First-principles data

cesium calcium bromide (space group Cmcm) / r2SCAN meta-GGA / volume per atom: 36.2 Å³/atom
Sr-Ca-Pt-Al compound SrCaPt<sub>2</sub>Al<sub>6</sub> (space group Amm2) / PET-OMAD-S (machine-learned potential) / volume per atom: 19.9 Å³/atom
Sn<sub>2</sub>Ge<sub>8</sub>S<sub>2</sub>Te<sub>7</sub>Se (space group Pm) / PET-OMat-S (machine-learned potential) / volume per atom: 27.5 Å³/atom
Ag<sub>2</sub>GeTe<sub>3</sub> (space group Cmc2<sub>1</sub>) / DFT (PBEsol) / volume per atom: 30.3 Å³/atom
NbVSb<sub>4</sub> (niobium vanadium antimonide) (space group Cm) / r2SCAN meta-GGA / volume per atom: 21.9 Å³/atom
Ga<sub>6</sub>AsN<sub>5</sub> (space group P31m) / r2SCAN meta-GGA / volume per atom: 12.9 Å³/atom
Lu-Ag-Sn compound LuAgSn (space group P6<sub>3</sub>mc) / DFT (PBEsol) / volume per atom: 22.1 Å³/atom
Cs<sub>2</sub>O<sub>8</sub>IBr (space group I-4m2) / DFT (PBEsol) / volume per atom: 21.0 Å³/atom
LuSb5TeO12 (space group P1) / MACE-MPA-0+D3(BJ) (machine-learned potential) / volume per atom: 14.7 Å³/atom
Pb2ZnReO6 (space group I4/m) / r2SCAN meta-GGA / volume per atom: 12.7 Å³/atom
Cd2Zn3S2Te3 (space group R3m) / PET-OMat-S (machine-learned potential) / volume per atom: 28.2 Å³/atom
Ta-Nb compound TaNb<sub>8</sub> (space group I4/mmm) / r2SCAN meta-GGA / volume per atom: 18.0 Å³/atom
Sc-Ag-Zn compound ScAg<sub>2</sub>Zn (space group P4mm) / PET-OMAD-S (machine-learned potential) / volume per atom: 17.2 Å³/atom
SrMgCu<sub>2</sub>P<sub>2</sub> (strontium magnesium copper phosphide) (space group C2/m) / r2SCAN meta-GGA / volume per atom: 17.7 Å³/atom
MgZn<sub>2</sub>V<sub>2</sub>O<sub>8</sub> (magnesium zinc vanadium oxide) (space group C2/m) / r2SCAN meta-GGA / volume per atom: 11.0 Å³/atom
HfZrO (hafnium zirconium oxide) (space group Cmmm) / DFT (PBEsol) / volume per atom: 15.4 Å³/atom